Calculated properties

formula, space group, theory, hole mass in the lightest direction [mₑ], hole mass in the heaviest direction [mₑ], density-of-states mass of the holes [mₑ], holes' distance to the next band at their edge [eV], "holes' least distance to the next band, among the states near their edge [eV]", distance from the holes' edge to the other spin's [eV]
orthorhombic ScInTe3, "Cmc21, No. 36", "a calculation of effective masses (r2SCAN on HSE06+D3's structure, without spin-orbit coupling)", 0.30, 0.70, 0.48, 0.10, 0.04, 0.00
orthorhombic Sr2PrInTe5, "Cmc21, No. 36", r2SCAN+rVV10, 0.57, 4.05, 1.90, 0.03, 0.00, 0.00